Computed values

crystal & space group & case & observed & method & remark & result \\
\hline
(001) CaZn$_2$Si$_2$ surface & I4/mmm, tetragonal & terminated by a half-occupied layer of Ca, with Si beneath & - & DFT-r2SCAN & - & isotropic part of the surface stress tensor (positive for tension) 3.0 N/m \\
(210) LaInF$_6$ surface & Fm$\bar{3}$m, cubic & F-terminated, with F, F, LaInF$_2$ and F beneath & - & DFT-r2SCAN & - & surface energy 0.68 J/m2 \\
(20$\bar{1}$) Hg$_2$Ge$_2$AsP$_3$ surface & C2, monoclinic & Hg-terminated, with P beneath & - & DFT-r2SCAN & - & work function 3.45 eV \\
CaZnO2 & Pna21 & O vacancy, site 4a at 0.1 0.14 0.45 & - & DFT-HSE06 & further charges may be stable & trap level E$_t$ − E$_v$ (2+/+) 2.14 eV; trap depth E$_c$ − E$_t$ (2+/+) 1.70 eV; trap level E$_t$ − E$_v$ (+/0) 2.35 eV; trap depth E$_c$ − E$_t$ (+/0) 1.49 eV \\
(001) TiMoN$_2$ surface & P4/mmm, tetragonal & MoN-terminated, with TiN beneath & - & DFT-r2SCAN & - & work function 3.42 eV \\
(01$\bar{1}$2) delafossite YCuO$_2$ surface & R$\bar{3}$m, rhombohedral & O-terminated, with YCu beneath, from the bulk band edges & - & DFT-r2SCAN & - & electron affinity 1.80 eV \\
C3H6Br2Cu2N6 & P21/m & - & - & r2SCAN+rVV10 & - & energy per unit area required to peel a layer from the bulk 15.2 meV/Å²; layer exfoliation energy (ΔE$_{exf}$) 24 meV per atom; ionization potential (IP) of the isolated layer 4.36 eV; electron affinity of the monolayer 1.47 eV; layer height h from lowest to highest nucleus 7.43 Å \\
monoclinic Cu2GeS3 & Cc & Ge on Cu's site, site 4a at 0.0 0.25 0.5 & - & r2SCAN with HSE06 band edges & further charges may be stable & trap level E$_t$ − E$_v$ (2+/+) 0.11 eV; trap depth E$_c$ − E$_t$ (2+/+) 1.09 eV; trap level E$_t$ − E$_v$ (+/0) 1.18 eV; trap depth E$_c$ − E$_t$ (+/0) 0.02 eV \\
Si & - & N$_{\mathrm{Si}}$–Ni$_{\mathrm{i}}$ center & - & DFT-HSE06 & the host may rearrange around N_Si–Ni_i(-1); shallow levels aren't counted & lowest stable charge state q$_{min}$ -1 e \\
(001) TiCuGe surface & Pnma, orthorhombic & Cu-terminated, with Ge beneath & - & DFT-r2SCAN & - & Δz of surface Cu (positive away from the slab center) -0.09 Å \\
(10$\bar{1}$) BaCrSeO$_6$ surface & C2, monoclinic & O-terminated, with BaCrSeO$_3$ beneath & - & DFT-r2SCAN & - & surface energy 0.43 J/m2 \\
zinc-blende GaAs & F-43m & Sn on Ga's site next to Sn on Ga's site & - & DFT-r2SCAN & - & relative energy of the most stable configuration found at 5.67 Å separation (q = +2, closest pair set to zero) -0.09 eV \\
Ti$_{2.2}$Mn$_{0.8}$AlC & Pm$\bar{3}$m, cubic & random solid solution & - & DFT-r2SCAN & - & ΔE$_f$ -0.53 eV/atom \\
(111) Ti$_6$Pt$_7$Al$_{16}$ surface & Fm$\bar{3}$m, cubic & terminated by 3 Ti, with 3 Al beneath & - & DFT-r2SCAN & - & work function 4.31 eV \\
Na2PtSe2 & Cmc21 & Se vacancy, site 4a at 0 0.05 0.26, in the growth that favours it most & - & r2SCAN with HSE06 band edges & further charges may be stable & midgap formation energy 1.82 eV \\
La$_3$Cu$_3$Sb$_4$ & I$\bar{4}$3d, cubic & Zr$_{\mathrm{La}}$ & - & r2SCAN with HSE06 band edges & - & trap level E$_t$ − E$_v$ (+/0) 0.53 eV; trap depth E$_c$ − E$_t$ (+/0) 0.01 eV \\
(111) cubic HfO$_2$ surface & - & O-terminated, with Hf beneath, from the bulk band edges & HfO2 (phase not stated): electron affinity = 2.5 eV & DFT-HSE06 & - & electron affinity 2.38 eV \\
Ba$_3$SrZn$_2$W$_2$O$_{12}$ & R3m, rhombohedral & La$_{\mathrm{Sr}}$ & - & r2SCAN with HSE06 band edges & further charges may be stable & full width at half maximum of the emission band at 300 K for hole capture at charge 0 0.65 eV \\
CoIn3 & P42/mnm & (100) surface, ending in CoIn2 over CoIn2 & - & DFT-r2SCAN & - & work function 3.98 eV \\
BeTe & F-43m & Te vacancy & - & r2SCAN with HSE06 band edges & further charges may be stable & trap level E$_t$ − E$_v$ (2+/+) 1.12 eV; trap depth E$_c$ − E$_t$ (2+/+) 1.58 eV; trap level E$_t$ − E$_v$ (+/0) 1.42 eV; trap depth E$_c$ − E$_t$ (+/0) 1.27 eV; trap level E$_t$ − E$_v$ (0/2-) 2.09 eV; trap depth E$_c$ − E$_t$ (0/2-) 0.60 eV \\
fluorite CaF$_2$ & - & Na$_{\mathrm{Ca}}$–Na$_{\mathrm{Ca}}$ center & - & DFT-HSE06 & - & trap level E$_t$ − E$_v$ (+/0) 0.67 eV; trap depth E$_c$ − E$_t$ (+/0) 8.78 eV; trap level E$_t$ − E$_v$ (0/-) 1.31 eV; trap depth E$_c$ − E$_t$ (0/-) 8.14 eV; trap level E$_t$ − E$_v$ (-/2-) 2.05 eV; trap depth E$_c$ − E$_t$ (-/2-) 7.40 eV \\
Pd$_3$P$_2$S$_8$ & P$\bar{3}$m1, trigonal & N$_{\mathrm{S}}$, atomic position 6i: 0.18, 0.82, 0.19 & - & DFT-HSE06 & - & trap level E$_t$ − E$_v$ (0/-) 1.13 eV; trap depth E$_c$ − E$_t$ (0/-) 1.47 eV \\
(11$\bar{2}$0) PuRu$_3$B$_2$ surface & P6/mmm, hexagonal & PuRuB$_2$-terminated, with 2 Ru beneath and, on the other side, terminated by 2 Ru, with PuRuB$_2$ beneath & - & DFT-r2SCAN & - & averaged surface energy E$_{surf}$ 2.38 J/m2; isotropic part of the mean tensile surface stress 0.8 N/m \\
vacancy-ordered layered perovskite Cs$_3$Bi$_2$Br$_9$ & - & Sn$_{\mathrm{Bi}}$ & - & r2SCAN+rVV10 with HSE06 band edges & - & trap level E$_t$ − E$_v$ (0/-) 1.85 eV; trap depth E$_c$ − E$_t$ (0/-) 1.28 eV \\
(111) LiSCN surface & Pnma, orthorhombic & S-terminated, with Li (out of LiS) and C beneath, from the bulk band edges & - & DFT-HSE06 & - & electron affinity 1.87 eV \\
Ag2CdSiTe4 & I-42m & Sr on Ag's site, in the growth that favours it most & - & r2SCAN+rVV10 with HSE06 band edges & - & midgap formation energy 1.79 eV \\
SnS2 & R-3m & F on S's site, site 6c at 0 0 0.14, in the growth that favours it most & - & r2SCAN+rVV10 with HSE06 band edges & further charges may be stable & midgap formation energy 0.18 eV \\
(10$\bar{1}$1) mu-Ta$_6$Fe$_7$ surface & - & Ta-terminated, with 2 Fe beneath & - & DFT-r2SCAN & - & work function 4.14 eV \\
(011) CaPd$_5$P$_2$ surface & Immm, orthorhombic & terminated by a half-occupied layer of Ca, with Pd beneath & - & DFT-r2SCAN & - & Δz of surface Ca (positive away from the slab center) -0.63 Å \\
(011) Nb$_2$Pt$_3$ surface & Immm, orthorhombic & terminated by a half-occupied layer of Pt, with Pt and Nb beneath & - & DFT-r2SCAN & - & work function 4.85 eV \\
Li$_5$AlO$_4$ & Pbca, orthorhombic & F$_{\mathrm{O}}$, Wyckoff 8c, x = 0.23, y = 0.24, z = 0.75, in the chemical potential limit that most favors the defect & - & r2SCAN with HSE06 band edges & - & midgap formation energy 0.01 eV \\
(010) CsUO$_2$(SeO$_3$)Cl surface & P2$_1$/c, monoclinic & terminated by a half-occupied layer of Cs, with O, Cl, 2 O, USe, O, O, O, O, USe, 2 O, Cl, O, 2 Cs and O beneath, from the bulk band edges & - & DFT-r2SCAN & - & valence band maximum below the vacuum level 6.68 eV \\